First-principles data

## CaMg₅Sb₄ [P-3m1], temperature: 900, bands: hse06
Boltzmann transport with scattering in proportion to the density of states (r2SCAN's bands fitted to HSE06's, with spin-orbit coupling) results
undoped Seebeck coefficient at 900 K (scattering rate proportional to the DOS): 155 uV/K

## Ca2CdSb2 [Pnma], temperature: 900, bands: hse06
Boltzmann transport with scattering in proportion to the density of states (r2SCAN's bands fitted to HSE06's, with spin-orbit coupling) results
undoped Seebeck coefficient at 900 K (scattering rate proportional to the DOS): 85 uV/K

## MgSb2Te4 [R-3m], temperature: 900, bands: hse06
Boltzmann transport with scattering in proportion to the density of states (r2SCAN's bands fitted to HSE06's, with spin-orbit coupling) results
undoped Seebeck coefficient at 900 K (scattering rate proportional to the DOS): 6 uV/K

## BiSb₃Te₆ [R3m], temperature: 900, bands: hse06
Boltzmann transport with scattering in proportion to the density of states (r2SCAN's bands fitted to HSE06's, with spin-orbit coupling) results
undoped Seebeck coefficient at 900 K (scattering rate proportional to the DOS): -78 uV/K